Formula, Space group, Case, Method, Remark, Result
rhombohedral tungsten telluride (WTe₂), R3m, "isolated sheet, 4 ML", PBE0@PBE, doubtful, ionization potential 5.22 eV
orthorhombic magnesium zinc oxide (Mg₃Zn₅O₈), Imm2, -, r²SCAN, -, length of lattice vector a 6.526 Å; cell length b 7.787 Å; lattice parameter c 7.788 Å